Computed values

When a (151)-oriented Fe5Sn surface [Cmmm, no. 65] is calculated with r²SCAN+rVV10, the surface energy per unit area is 1.98 J/m2.
When a (0001)-oriented WC-type HfS surface is calculated with r²SCAN+rVV10, the surface energy per unit area is 2.05 J/m2.
We ran r2SCAN meta-GGA on the (100) surface of Li2MgZrO4 [I-4m2] and found that its surface energy per unit area is 1.03 J/m2.
We ran r2SCAN meta-GGA on the (101) surface of La2SiP [Cmcm] and found that its surface energy per unit area is 0.76 J/m2.